First-principles data

Formula & Case & Theory & Remark & Arrhenius activation energy for reaction from the adsorbed state (250 °C) [eV] & log10 of the rate constant from the adsorbed state in s⁻¹ at 250 °C & log10 of the reverse rate constant in s⁻¹ at 250 °C & log10 of the reaction probability at 250 °C \\
\hline
amorphous SiO2 with 4.1 OH per nm² & reaction O-H* + Zr(NMe2)4 → O-Zr(NMe2)3* + HNMe2 (Zr(NMe2)4 = tetrakis(dimethylamido)zirconium) at a full inhibitor layer of (dimethylamino)trimethylsilane (bound by SiMe3(NMe2) + H* → SiC3H9* + C2H7N; 2.8 per nm²), 1.45 nm² cell, gas at 10 Pa & transition-state theory on HSE06-D3(BJ)//r2SCAN+rVV10 & not checked against measurements; one patch of a glass that a learned potential made; the slab has a lower form; with estimated vibrations & 1.64 & -7.1 & 5.8 & -19.7 \\